Simulation summary

amorphous Si3N4 with 4.3 F and 4.3 NH per nm², surface N atom (bonded to H and 2 Si, and to Hf of the adsorbate; 0.7 Å below the adsorbate-free surface's top heavy atom) beside intact adsorbed Hf(NMe2)4, coverage 0.86 per nm² / r2SCAN ΔSCF on r2SCAN+rVV10 geometries (remark: its lab check passed, but had no case like this; one small patch, and a learned potential made the glass; the surface is metastable, as it has a lower form) / N 1s binding energy (referenced to the vacuum level of the adsorbate-free surface, calibrated to one measured line): 403.06 eV / N 1s CLS relative to the substrate component: 0.25 eV / N 1s CLS in the initial-state approximation, relative to the substrate peak: 0.21 eV / final-state component of the N 1s CLS (referenced to the substrate line): 0.04 eV
amorphous phase of In-Ga-Zn-O with 2:3:1 cation stoichiometry, In atom (with a share of the trapped electrons; neighbours O at 2.17, 2.18, 2.19 and 2.20 Å; nearest metal Ga at 2.63 Å; 1.56 Å from the defect) at an O vacancy (charge 0; the missing O was bonded to 1 In, 2 Ga and 1 Zn; nearest metals In at 1.6 Å, Ga at 1.7 Å, Ga at 2.3 Å, Zn at 2.8 Å and Ga at 3.4 Å) / r2SCAN ΔSCF (remark: not checked against measurements; a learned potential made the glass) / In 3d core-level binding energy shift relative to the In average in the defect-free film: -0.41 eV
SnS-type PbGeSSe monolayer with Ge and S on top and Pb and Se on the bottom, relaxed from a polar initial structure / DFT-PBEsol (remark: not checked against measurements) / VB edge position relative to E_vac on the upper side: -5.179 eV / E_CBM w.r.t. the vacuum above the top surface: -4.199 eV
amorphous gallium-zinc oxide (1:1 Ga:Zn), Zn atom (bonded to 3 O and 1 H; to 3 O without the defect; 1.70 Å from the defect) at an O vacancy holding one H (charge -1; as H on metal; the missing O was bonded to 1 Ga and 3 Zn; nearest metals Zn at 1.7 Å, Zn at 1.9 Å, Ga at 2.2 Å, Zn at 2.6 Å and Ga at 3.2 Å) / LAK on r2SCAN geometries (remark: such values missed their lab check; a learned potential made the glass; metals trap two of the electrons) / ⁶⁷Zn NMR quadrupolar coupling parameter C_Q: 25.3 MHz